Computed values

r2SCAN+rVV10 with HSE06 band edges predicts that a magnesium-for-germanium substitution (MgGe) in α-GeSe (Pnma, no. 62) (remark: a charge may not be stable; the carriers may be the host's own) has a transition level (0/2−) above E$_v$ of 1.34 eV and a transition level (0/2−) below E$_c$ of 0.01 eV.
ωB97M-V//ωB97X-D3(BJ) gives H atom loss from gas-phase SbH$_2$I⁻ to give SbHI⁻ (remark: not checked against measurements) an energy change on dissociation at 0 K of 2.20 eV.
harmonic transition-state theory on optB88-vdW//rev-vdW-DF2 predicts that bond scission in Ta(HCl)(NH)* to give Ta(NH)* and HCl* on the N-terminated ε-TaN(10$\bar{1}$1) slab (remark: the same calculation in rev-vdW-DF2 missed its lab check on barriers; a lower path, on which other bonds change too, may exist; a reactant or product has no intact minimum; further bonds break past the saddle) has a log10 of the forward rate coefficient in s⁻¹ at 200 °C of 6.8, a log10 of the forward rate coefficient in s⁻¹ at 300 °C of 7.9 and a log10 of the forward rate coefficient in s⁻¹ at 400 °C of 8.7.
one-shot HSE06 on r2SCAN+rVV10 orbitals and geometries predicts that a free-standing (210) film of 14 cation layers cut from rock salt (Fm-3m) MgO (bare) (remark: not checked against measurements; the k-mesh can miss a band edge) has an ionisation energy (mean of both faces) of 6.40 eV, a mean electron affinity of the two faces of 1.65 eV and a computed E$_g$ (counting any surface states) of 4.75 eV.